Calculated properties

At the MACE-MPA-0 (machine-learned potential) level, Ga4InBP6 (Cm, no. 8) shows a polycrystalline shear modulus in the Voigt-Reuss-Hill approximation of 38.05 GPa, an aggregate Young's modulus Y (VRH) of 98.06 GPa, a Poisson's ratio (Voigt–Reuss–Hill average) of 0.289, a H_V (empirical estimate) of 5.745 GPa, an isotropic aggregate V_P of 5.638 km s⁻¹ and a transverse elastic wave velocity in the polycrystal of 3.073 km s⁻¹.
According to PET-MAD-S 1.6 (machine-learned potential), the Ba_La defect in Hf2CuLaN4 (Cmcm, no. 63) (substituted fraction x = 1/6) has an energy of substitution of 2.04 eV.
At the GGA-PBEsol level, the neutral Ar_i defect in CuFeSe2 (copper iron selenide) (P-42m, no. 111) (supercell of 32 atoms) shows a maximum atomic displacement in the host lattice of 2.336 Å.
At the GGA-PBEsol level, the (10-10) facet of CaSr2O3 (P-3m1, no. 164) (12.3 Å thin film) shows an EA of 2.00 eV.
According to HSE, AlPd6Ta (P4/mmm, no. 123) has a density of states within about 0.4 eV of the Fermi energy of 0.146 states/eV per atom.
At the TM level, the neutral Ag_Pd defect (site 2 of 4) in Ag2Pd9Nb (P4/mmm, no. 123) (supercell of 24 atoms) shows a density of states within about 0.4 eV of the Fermi energy of 0.763 states/eV per atom.
At the HSE level, a neutral O interstitial in Na6OTe2 (P-3m1) (27-atom cell) shows a calculated largest energy gap near the Fermi level of 2.480 eV and a calculated HOMO-LUMO gap of 2.480 eV.
According to HSE, Ni3PdPtFe3 (P4mm, no. 99) has a density of states within about 0.4 eV of the Fermi energy of 0.368 states/eV per atom, a spin polarization ratio near the Fermi energy of -55.51 % and a largest atomic spin magnetic moment of 3.505 μ_B.
According to HSE, the (1 1 0) facet of BaVS3 (barium vanadium sulfide) (Cmc21, no. 36) (17.2 Å thin film) (remark: doubtful) has a calculated band gap E_g of 0.42 eV.
At the r²SCAN+SOC level, the (11-20) surface of Mg4Pt2GaSi (P-6m2) (8.6 Å film) shows a density of states within about 0.2 eV of the Fermi energy of 0.305 states/eV per atom.
According to PET-MAD-S 1.6 (machine-learned potential), the Ge_Te defect in chalcopyrite copper aluminum ditelluride (substituted fraction x = 1/16) has an energy of substitution of 2.17 eV.
At the r²SCAN level, the neutral V_N defect (next to 2 Hf, 2 Ti and 2 Zr) in ordered Hf0.375Zr0.375Ti0.25N (Cm, no. 8) (48-atom supercell, elemental reference states) shows a ΔE_f of 3.48 eV.
At the GGA-PBEsol level, SnInYBr6 (P312, no. 149) shows a C13 of 11.21 GPa, a C33 of 14.04 GPa, a C44 of 6.12 GPa, a Poisson's ratio (Voigt–Reuss–Hill average) of 0.366, an isotropic aggregate V_P of 2.276 km s⁻¹ and a transverse elastic wave velocity in the polycrystal of 1.045 km s⁻¹.
According to LDA, Mg3Co4Si4 (I-43m) has a density of states within about 0.4 eV of the Fermi energy of 0.416 states/eV per atom.
According to r²SCAN-L, the Ta_Nb defect in CrNbN (P4/nmm, no. 129) (substituted fraction x = 1/8) has a density of states within about 0.4 eV of the Fermi energy of 0.395 states/eV per atom.
At the r²SCAN level, the Fe_Cu defect (site 1 of 4) in Cu8ZrMg3 (P3m1, no. 156) (substituted fraction x = 1/24) shows an energy of substitution of 0.81 eV.
At the r²SCAN+rVV10 level, a neutral Pd-on-Sc antisite (site 1 of 3) in Sc5PdNi4 (P4/mmm) (40-atom cell, from the pure elements) (remark: doubtful: it includes the strain energy of another functional's geometry) shows a ΔE_f of 0.59 eV.
At the SOGGA level, the (0 1 0) facet of GaMg2Ge (P21/m, no. 11) (7.9 Å thin film) shows a density of states within about 0.2 eV of the Fermi energy of 0.428 states/eV per atom.
At the BLYP level, the Cu_Pd defect in InNiPdMg (F-43m, no. 216) (12.5% Cu doping) shows a density of states within about 0.4 eV of the Fermi energy of 0.514 states/eV per atom.
At the HSE level, the P_O defect in scrutinyite (lead dioxide) (substituted fraction x = 1/16) shows an energy of substitution of 1.83 eV.
At the GGA-PBEsol level, RuWNb2O8 (Cmmm, no. 65) shows a formation energy from the elements of -2.12 eV atom⁻¹.
At the LDA level, the (1 0 0) facet of Ga2STe2 (Imm2, no. 44) (8.2 Å thin film) shows a calculated band gap E_g of 1.39 eV.
At the HISS level, the (010) surface of CaP4 (P21/c) (10.3 Å film) shows a valence band maximum below the vacuum level of 5.07 eV.
At the r²SCAN+D3(BJ)-ATM level, a neutral Ca-on-Bi antisite in BaCaBiBr (R-3m) (32-atom cell) shows a total spin moment per cell of 1 μ_B and a largest atomic spin magnetic moment of 0.235 μ_B.
According to GGA-PBEsol, the In_Al defect (next to 6 Al, 3 Co, 2 Ni and 3 Rh) in Al3NiCoRh (P3m1, no. 156) (5.56% In doping) (remark: doubtful) has a total spin moment per cell of 3.245 μ_B.
According to PET-OMat-S (machine-learned potential), ZnHf5 (Cmmm, no. 65) has a polycrystalline shear modulus in the Voigt-Reuss-Hill approximation of 42.62 GPa, an aggregate Young's modulus Y (VRH) of 111.0 GPa, a Poisson's ratio (Voigt–Reuss–Hill average) of 0.303, an isotropic aggregate V_P of 3.451 km s⁻¹, a transverse elastic wave velocity in the polycrystal of 1.835 km s⁻¹ and an elastic Debye temperature θ_D of 221.5 K.
According to GGA-PBEsol, the (11-20) facet of AuPd2Ba (R-3m, no. 166) (4.6 Å thin film) has a calculated band gap E_g of 0.00 eV.
At the GGA-PBEsol level, the Cu_Zn defect (site 1 of 2) in Zn2CdSe3 (P3m1, no. 156) (substituted fraction x = 1/8) (remark: doubtful) shows a total spin moment per cell of 0.446 μ_B and a largest atomic spin magnetic moment of 0.115 μ_B.
At the HSE level, ordered Hg0.5Zn0.5Se (I-42d, no. 122) shows a V/N of 26.1 Å³/atom.
According to LDA, Bi12S23I (Cm, no. 8) has a largest atomic spin magnetic moment of 0.307 μ_B.
According to WC, the neutral V_P defect in ordered Ga0.25Al0.75P0.5As0.5 (Cmm2, no. 35) (32-atom supercell, elemental reference states) (remark: doubtful: it includes the strain energy of another functional's geometry) has a ΔE_f of 3.94 eV.
According to GGA-PBEsol, the (11-20) facet of ordered In0.5Al0.5Se (R3m, no. 160) (5.6 Å thin film) has an average nearest-neighbor distance of 2.515 Å, a slab thickness between the outermost nuclei of 4.182 Å and a closest atom–atom distance of 2.351 Å.